Formula  Symmetry  Case  Theory  Remark  Result
1T-ZrS2 monolayer, free-standing, with one top-side S point vacancy and one Ga atom  -  at the saddle point for penetration through the sheet  r2SCAN+rVV10  the spin state depends on the k-mesh  Hirshfeld spin moment of Ga 0.00 μ_B; total magnetic moment 1 μ_B
bare W(100)  -  one impact of a neutral 8 eV He atom, incident along the normal, on a line that passes 1.65 Å from W at the top and 1.80 Å from W at the top, slab at 0 K, at the moment of the greatest force on the projectile  RPBE on r2SCAN geometries  not checked against measurements; one trajectory, not a mean  potential energy change ΔE_pot from the resting slab and far-off projectile 7.93 eV
N(CH3)3 on the (110) surface of molybdenum  -  -  detailed balance with unit sticking on rev-vdW-DF2  this method missed its lab check on binding energies  log10 k_des (s⁻¹) at 200 °C 4.9; log10 k_des (s⁻¹) at 300 °C 6.9; log10 k_des (s⁻¹) at 400 °C 8.2
hexagonal WAl5  P6_322  -  DFT (PBEsol)  not checked against measurements  squared Drude plasma frequency (ħω_p)² along a 16.8 eV²; c-axis Drude plasma energy squared 12.4 eV²
amorphous InGaZnO4 cooled from the melt at 3 K/ps  -  In atom (neighbours O at 2.10, 2.11, 2.17, 2.17 and 2.35 Å; H at 2.17 Å; nearest metal Zn at 3.08 Å; 2.17 Å from the defect) at an O vacancy holding one H (charge 0; as H on metal; the missing O was bonded to 2 In, 1 Ga and 1 Zn; nearest metals Zn at 1.9 Å, Ga at 1.9 Å, In at 2.0 Å, In at 2.4 Å and Zn at 3.2 Å)  LAK on r2SCAN geometries  a learned potential made the glass; it may ionize in a larger cell; this form is never the stable one in HSE06  local s spin magnetization inside the PAW sphere 0.003 electrons; atomic p spin population (PAW sphere) 0.005 electrons; local d spin magnetization in the PAW sphere 0.003 electrons
gas-phase reaction Ir(CH2CHCHCH2)Cp → Ir(CH2CHCHCH)Cp + H  -  -  a collision-limit estimate on r2SCAN-D4//PBE0-D3(BJ) with Lindemann falloff  not checked against measurements  log k upper limit (base 10, k in s⁻¹) at 300 °C and 100 Pa N2 -18.4
dissociation of an adsorbed C6 chain into 2 adsorbed CCC fragments on the Si-terminated Mo3Si(110) surface  -  chain-C6: a chain of bare carbon atoms  optB88-vdW//rev-vdW-DF2  the same calculation in rev-vdW-DF2 missed its lab check; a much lower path may exist  forward activation barrier from the adsorbed reactant 2.15 eV
amorphous ternary oxide containing indium and gallium in a mole ratio of 1 to 2  -  O atom (bonded to 1 In and 2 Ga at 1.85 to 2.23 Å), pristine, quenched model 2  HSE06 on r2SCAN geometries  such values missed their lab check; a learned potential made the glass  ¹⁷O quadrupole coupling constant (C_Q) 6.63 MHz